First-principles data

CdIn (Pmmn, No. 59), under biaxial strain of -4.5% in the (001) plane, other dimensions fixed; GGA-PBE; DOS within ~0.2 eV of E<sub>F</sub> 0.373 states/eV per atom
Ca2ZrTiO6 (Fm-3m); MACE-MPA-0 (machine-learned potential); lowest optical-branch frequency at the BZ center (negative for an imaginary mode) -223.9 cm⁻¹
MoN<sub>2</sub>Nb (P3m1, No. 156); PET-OMat-S (machine-learned potential); incompressibility 317 GPa
B2 RuTi; LDA+SOC; calculated energy band gap 0.00 eV; vs lab value: band gap 0 eV (B2, a metal, no gap)